Computed values

With rev-vdW-DF2, we obtain for dissociation of adsorbed Ir(cyclo[CCHCHCHCH]) into Ir* and cyclo[CCHCHCHCH]* on Ir(100) (remark: this method puts whole depositions too far uphill; an adsorbate's ring lies on the surface, and has nearly left its metal) a reaction energy for separately adsorbed reactants and products of 0.23 eV.
With RPBE//rev-vdW-DF2, we obtain for the reaction AlCl2I* → AlClI* + Cl* on Al-terminated Ni2Al3(10-11) (remark: this method puts whole depositions too far uphill) a reaction energy for separately adsorbed reactants and products of -0.08 eV.